Computed values

| Formula | Space group | System | Theory | Remark | Smallest-magnitude principal value of the ⁶⁹Ga hyperfine tensor [MHz] | Gallium-69 hyperfine parameter along the principal axis of second-strongest coupling [MHz] | Largest-magnitude principal value of the ⁶⁹Ga hyperfine tensor [MHz] |
|---|---|---|---|---|---|---|---|
| β-gallium(III) oxide | - | calcium dopant on a gallium site paired with a titanium dopant on a gallium site, charge +1, spin 1/2, on the Ga site with 6 O at a mean 2.00 Å and the Ga site with 6 O at a mean 2.00 Å, about C1 symmetry, nucleus: Ga with 6 O at 1.94 to 2.08 Å, 4.39 Å from the atom with the most spin | HSE06 hybrid DFT | the isotropic part lacks core polarization | -7.60 | -9.71 | -9.98 |
| wurtzite gallium nitride | No. 186 | iron dopant on a gallium site paired with the nitrogen self-interstitial, charge +1, spin 5/2, about C1 symmetry, nucleus: Ga with 4 N at 1.89 to 1.91 Å, 3.63 Å from the atom with the most spin | HSE06 hybrid DFT | a state with opposed spins is lower; not HSE06's ground state; the isotropic part lacks core polarization | -8.80 | -9.11 | -14.1 |
| zinc-blende GaP | F-43m | Ga on P's site, charge 0, spin 1, about C3v symmetry, nucleus: Ga with 4 P at 2.36 to 2.37 Å, 5.96 Å from the atom with the most spin, mean of 6 alike | HSE06 hybrid DFT | the ground state is unsure; the isotropic part lacks core polarization | 14.5 | 14.9 | 23.8 |
| zinc-blende GaAs | F-43m | Be on Ga's site next to a vacancy of As, charge +1, spin 1/2, about Cs symmetry, nucleus: Ga with 4 As at 2.45 to 2.48 Å, 4.04 Å from the atom with the most spin, mean of 2 alike | HSE06 hybrid DFT | this charge is never the stable one; the isotropic part lacks core polarization | 55.4 | 56.5 | 69.0 |
| periclase (magnesium oxide) | - | gallium dopant on a magnesium site paired with a missing magnesium atom, charge +1, spin 1, about C2v symmetry, nucleus: Ga with 6 O at 1.97 to 2.10 Å, part of the defect, 3.57 Å from the atom with the most spin | HSE06 hybrid DFT | the isotropic part lacks core polarization | -1.94 | -2.40 | -2.82 |
| c-indium(III) oxide | - | gallium dopant on an indium site paired with the oxygen self-interstitial, charge +1, spin 1/2, on the In site with 6 O at a mean 2.19 Å, about C1 symmetry, nucleus: Ga with 6 O at 1.90 to 2.21 Å, part of the defect, 2.01 Å from the atom with the most spin | HSE06 hybrid DFT | the isotropic part lacks core polarization | -31.9 | -32.6 | -34.3 |